Computed values

- SrPtAs2O5 (C2/c, no. 15): r2SCAN net spin moment 0.00 μ_B/atom
- ZrTiZn4 (F-43m, no. 216): r2SCAN net spin moment 0.42 μ_B/atom
- LaFe4Si2 (P4/nmm, no. 129): r2SCAN net spin moment 0.67 μ_B/atom
- BaV3Rh5 (P-1, no. 2): r2SCAN net spin moment 0.01 μ_B/atom
- Hf3WN6 (Pna21): r2SCAN net spin moment 0.00 μ_B/atom
- iron distannide (FeSn2) (I4/mcm, no. 140): r2SCAN net spin moment 0.00 μ_B/atom
- Ca2NiMoO6 (R3, no. 146): r²SCAN+U (remark: the magnetic order is undecided) net spin moment 0.20 μ_B/atom
- KLaSi (P21/m, no. 11): r2SCAN (remark: the magnetic order is undecided) net spin moment 0.03 μ_B/atom
- Co2MnO5(OH) (Pnma, no. 62): r2SCAN net spin moment 0.21 μ_B/atom
- La2ZnRhSe6 (P21/c, no. 14): r²SCAN+rVV10 net spin moment 0.00 μ_B/atom
- K2CuO2 (Immm, no. 71): HSE06 net spin moment 0.00 μ_B/atom
- Sc3RhB2 (Pmmm): r2SCAN (remark: the magnetic order is undecided) net spin moment 0.00 μ_B/atom
- GeIr2O5 (Pm, no. 6): r2SCAN (remark: the magnetic order is undecided) net spin moment 0.01 μ_B/atom
- Cr3Ni3Pd (Imm2, no. 44): r2SCAN net spin moment 0.00 μ_B/atom
- YNbF6 (P42/mcm, no. 132): r2SCAN (remark: the magnetic order is undecided) net spin moment 0.00 μ_B/atom
- Pa2Sn4O9 (C2/m): r2SCAN net spin moment 0.00 μ_B/atom
- ScIn5Al6O18 (Pmc21, no. 26): HSE06 net spin moment 0.00 μ_B/atom
- Rh2CCl2 (P-3m1, no. 164): r2SCAN (remark: the magnetic order is undecided) net spin moment 0.21 μ_B/atom
- Ca3Ru (R-3c): r2SCAN net spin moment 0.00 μ_B/atom
- dichromium phosphide (Cr2P) (Pnma, no. 62): PBEsol net spin moment 0.00 μ_B/atom
- Ga3ZrO6 (R-3m, no. 166): r2SCAN net spin moment 0.00 μ_B/atom
- Cd2Zn3O5 (Cmc21, no. 36): r2SCAN net spin moment 0.00 μ_B/atom
- SnSi6 (P63/mmc, no. 194): r2SCAN net spin moment 0.00 μ_B/atom
- Co3Pt4Sb (I4/mmm, no. 139): r2SCAN net spin moment 0.00 μ_B/atom
- ReFeNi2 (Pmmm, no. 47): r2SCAN net spin moment 1.01 μ_B/atom
- GeTaWS7 (Pm): r²SCAN+rVV10 net spin moment 0.00 μ_B/atom
- CoNi2Cu2 (R-3m): PBEsol (remark: the magnetic order is undecided) net spin moment 0.00 μ_B/atom
- CaPd2SeO6 (Cmmm, no. 65): r2SCAN net spin moment 0.00 μ_B/atom
- GaRuO4 (Pnc2, no. 30): r2SCAN net spin moment 0.00 μ_B/atom
- V2MoO4 (Cc, no. 9): r²SCAN+U (remark: the magnetic order is undecided) net spin moment 0.00 μ_B/atom
- CaLa2IrO6 (C2/c, no. 15): r2SCAN net spin moment 0.00 μ_B/atom
- CuNbO4 (P2/c): r2SCAN net spin moment 0.00 μ_B/atom